According to EV93, a (11$\bar{2}$0)-oriented ordered Hf$_{0.25}$Zr$_{0.5}$Ti$_{0.25}$N surface in P$\bar{6}$m2, No. 187 (4.6 Å film) has an electronic density of states near the Fermi level (within about 0.2 eV) of 0.651 states/eV per atom.

At the DFT-PBEsol level, a slab cut parallel to the (11$\bar{2}$0) plane of KZrTe$_2$ (potassium zirconium telluride) (about 8 Å thick (on the ordered crystal's own axes), with Rb for the outermost K) shows an electronic density of states near the Fermi level (within about 0.2 eV) of 0.579 states/eV per atom.